Within binary-encounter-Bethe (BEB) theory on G0W0 levels//ωB97X-D3(BJ), gaseous HfCl2(NMe2) (name: dichloro(dimethylamido)hafnium) (remark: not checked against measurements) is found to have a total electron-impact ionization cross section at 50 eV of 19.3 Å², a total electron-impact ionization cross section at 70 eV of 20.0 Å², a total electron-impact ionization cross section at 100 eV of 19.2 Å², a total electron-impact ionization cross section at 200 eV of 15.0 Å², a total electron-impact ionization cross section at 500 eV of 8.64 Å² and a total electron-impact ionization cross section at 1000 eV of 5.20 Å².
Within binary-encounter-Bethe (BEB) theory on G0W0 levels//ωB97X-D3(BJ), gaseous Cu(acac)(SMe2) (name: (acetylacetonato)(dimethyl sulfide)copper) (remark: not checked against measurements) is found to have a total electron-impact ionization cross section at 50 eV of 28.0 Å², a total electron-impact ionization cross section at 70 eV of 30.2 Å², a total electron-impact ionization cross section at 100 eV of 30.1 Å², a total electron-impact ionization cross section at 200 eV of 25.2 Å², a total electron-impact ionization cross section at 500 eV of 15.7 Å² and a total electron-impact ionization cross section at 1000 eV of 9.79 Å².
gaseous ZrHCl (name: chlorohydridozirconium) was studied in binary-encounter-Bethe (BEB) theory on G0W0 levels//ωB97X-D3(BJ) (remark: not checked against measurements), where its total electron-impact ionization cross section at 50 eV equals 10.0 Å², its total electron-impact ionization cross section at 70 eV equals 10.0 Å², its total electron-impact ionization cross section at 100 eV equals 9.38 Å², its total electron-impact ionization cross section at 200 eV equals 7.06 Å², its total electron-impact ionization cross section at 500 eV equals 3.99 Å² and its total electron-impact ionization cross section at 1000 eV equals 2.38 Å².
gaseous TeEt2 (name: diethyltellurium) was studied in binary-encounter-Bethe (BEB) theory on G0W0 levels//ωB97X-D3(BJ) (remark: not checked against measurements), where its total electron-impact ionization cross section at 50 eV equals 17.9 Å², its total electron-impact ionization cross section at 70 eV equals 18.2 Å², its total electron-impact ionization cross section at 100 eV equals 17.1 Å², its total electron-impact ionization cross section at 200 eV equals 13.0 Å², its total electron-impact ionization cross section at 500 eV equals 7.34 Å² and its total electron-impact ionization cross section at 1000 eV equals 4.38 Å².
Within binary-encounter-Bethe (BEB) theory on G0W0 levels//ωB97X-D3(BJ), gaseous ZrF(NMe2) (name: (dimethylamido)fluorozirconium) (remark: not checked against measurements; a ground state's spin is unsure) is found to have a total electron-impact ionization cross section at 50 eV of 14.8 Å², a total electron-impact ionization cross section at 70 eV of 15.5 Å², a total electron-impact ionization cross section at 100 eV of 15.1 Å², a total electron-impact ionization cross section at 200 eV of 12.0 Å², a total electron-impact ionization cross section at 500 eV of 7.13 Å² and a total electron-impact ionization cross section at 1000 eV of 4.34 Å².
gaseous RhCp(NCMe) (name: (acetonitrile)(cyclopentadienyl)rhodium) was studied in binary-encounter-Bethe (BEB) theory on Hartree-Fock orbitals with an ωB97M-V threshold (remark: not checked against measurements), where its total electron-impact ionization cross section at 50 eV equals 20.3 Å², its total electron-impact ionization cross section at 70 eV equals 21.7 Å², its total electron-impact ionization cross section at 100 eV equals 21.4 Å², its total electron-impact ionization cross section at 200 eV equals 17.3 Å², its total electron-impact ionization cross section at 500 eV equals 10.4 Å² and its total electron-impact ionization cross section at 1000 eV equals 6.33 Å².
gaseous Si(NEtMe)(OMe)2 (name: (ethylmethylamido)dimethoxosilicon) was studied in binary-encounter-Bethe (BEB) theory on G0W0 levels//ωB97X-D3(BJ) (remark: not checked against measurements), where its total electron-impact ionization cross section at 50 eV equals 22.6 Å², its total electron-impact ionization cross section at 70 eV equals 24.1 Å², its total electron-impact ionization cross section at 100 eV equals 23.6 Å², its total electron-impact ionization cross section at 200 eV equals 18.9 Å², its total electron-impact ionization cross section at 500 eV equals 11.2 Å² and its total electron-impact ionization cross section at 1000 eV equals 6.78 Å².
Within binary-encounter-Bethe (BEB) theory on G0W0 levels//ωB97X-D3(BJ), gaseous Fe(CO)4(NH3) (name: amminetetracarbonyliron) (remark: not checked against measurements) is found to have a total electron-impact ionization cross section at 50 eV of 17.3 Å², a total electron-impact ionization cross section at 70 eV of 19.3 Å², a total electron-impact ionization cross section at 100 eV of 19.8 Å², a total electron-impact ionization cross section at 200 eV of 17.2 Å², a total electron-impact ionization cross section at 500 eV of 11.0 Å² and a total electron-impact ionization cross section at 1000 eV of 6.89 Å².
gaseous W(vtms)(CO)4 (name: tetracarbonyl(vinyltrimethylsilane)tungsten) was studied in binary-encounter-Bethe (BEB) theory on Hartree-Fock orbitals with an ωB97M-V threshold (remark: not checked against measurements), where its total electron-impact ionization cross section at 50 eV equals 29.0 Å², its total electron-impact ionization cross section at 70 eV equals 31.3 Å², its total electron-impact ionization cross section at 100 eV equals 31.0 Å², its total electron-impact ionization cross section at 200 eV equals 25.2 Å², its total electron-impact ionization cross section at 500 eV equals 15.1 Å² and its total electron-impact ionization cross section at 1000 eV equals 9.24 Å².
gaseous MoCp2H2 (name: bis(cyclopentadienyl)dihydridomolybdenum) was studied in binary-encounter-Bethe (BEB) theory on G0W0 levels//ωB97X-D3(BJ) (remark: not checked against measurements), where its total electron-impact ionization cross section at 50 eV equals 31.5 Å², its total electron-impact ionization cross section at 70 eV equals 32.6 Å², its total electron-impact ionization cross section at 100 eV equals 31.2 Å², its total electron-impact ionization cross section at 200 eV equals 24.3 Å², its total electron-impact ionization cross section at 500 eV equals 14.1 Å² and its total electron-impact ionization cross section at 1000 eV equals 8.47 Å².
gaseous Si(NHtBu) (name: (tert-butylamido)silicon) was studied in binary-encounter-Bethe (BEB) theory on G0W0 levels//ωB97X-D3(BJ) (remark: not checked against measurements), where its total electron-impact ionization cross section at 50 eV equals 17.5 Å², its total electron-impact ionization cross section at 70 eV equals 18.1 Å², its total electron-impact ionization cross section at 100 eV equals 17.3 Å², its total electron-impact ionization cross section at 200 eV equals 13.3 Å², its total electron-impact ionization cross section at 500 eV equals 7.64 Å² and its total electron-impact ionization cross section at 1000 eV equals 4.59 Å².
gaseous Fe(CO)3(thf) (name: tricarbonyl(tetrahydrofuran)iron) was studied in binary-encounter-Bethe (BEB) theory on Hartree-Fock orbitals with an ωB97M-V threshold (remark: not checked against measurements), where its total electron-impact ionization cross section at 50 eV equals 18.5 Å², its total electron-impact ionization cross section at 70 eV equals 20.7 Å², its total electron-impact ionization cross section at 100 eV equals 21.2 Å², its total electron-impact ionization cross section at 200 eV equals 18.2 Å², its total electron-impact ionization cross section at 500 eV equals 11.4 Å² and its total electron-impact ionization cross section at 1000 eV equals 7.10 Å².